[DFT-r2SCAN] GaBAl6N4As4 (space group P1): mixing enthalpy with respect to Cm GaAl3N2As2 and Cm BAl3N2As2 = -0.226 meV/atom